Simulation summary

CrPd9Ga2 (space group P4/mmm, No. 123)
functional: r²SCAN
Drude plasma frequency: 3.00 eV
root-mean-square Fermi velocity: 2.54 ×10⁵ m/s
figure of merit ρ0λ: 15.7 ×10⁻¹⁶ Ω m²
minimum plasma frequency: 2.59 eV
ωp,max: 3.18 eV
resistivity × MFP along the best axis: 14.4 ×10⁻¹⁶ Ω m²

Y8Ge3PS4 (space group R-3m, No. 166)
functional: r²SCAN
Drude plasma frequency: 2.88 eV
root-mean-square Fermi velocity: 6.59 ×10⁵ m/s
figure of merit ρ0λ: 39.9 ×10⁻¹⁶ Ω m²
minimum plasma frequency: 2.84 eV
ωp,max: 2.90 eV
resistivity × MFP along the best axis: 38.8 ×10⁻¹⁶ Ω m²